## Sm2ReO5 (samarium rhenium oxide) [P4/n, No. 85]
r²SCAN results
formation energy: -3.05 eV per atom

## C20H13BrClN3O [P-1, No. 2]
r2SCAN+rVV10 results
formation energy: 0.00 eV per atom

## MgPd6Au2 intermetallic [C2/m, No. 12]
r²SCAN results
formation energy: -0.28 eV per atom

## PuSe2Cl4 [P-1, No. 2]
r2SCAN+rVV10 results
formation energy: -1.40 eV per atom

## MgV2O4 [P-1]
r2SCAN+U results
formation energy: -2.64 eV per atom

## WMnRh6 intermetallic [P4/mmm, No. 123]
r²SCAN results
formation energy: -0.28 eV per atom

## RaY2Si2S8 [Cc, No. 9]
r²SCAN results
formation energy: -1.68 eV per atom

## Tl2CoNp3O12 (thallium cobalt neptunium oxide) [P-1, No. 2]
r2SCAN+U results
formation energy: -2.19 eV per atom

## Rb2PuTe3 [C2/m]
r2SCAN+rVV10 results
formation energy: -1.25 eV per atom

## Ti2AlSi2 (titanium aluminum silicide) [P4/mbm, No. 127]
r²SCAN results
formation energy: -0.58 eV per atom

## ScAm2NbO7 (scandium americium niobium oxide) [Imma, No. 74]
r²SCAN results
formation energy: -3.35 eV per atom

## Tl2GdP2S7 [C2/m, No. 12]
r2SCAN+rVV10 results
formation energy: -0.88 eV per atom

## LiPa5Se8 [I-4]
r²SCAN results
formation energy: -1.51 eV per atom

## Nd2B5 (neodymium boride) [C2/c, No. 15]
r²SCAN results
formation energy: -0.58 eV per atom

## Tl3InS3 (thallium indium sulfide) [P21/m, No. 11]
r2SCAN+rVV10 results
formation energy: -0.59 eV per atom

## Sr2CdRuO6 [C2/m]
r²SCAN results
formation energy: -1.98 eV per atom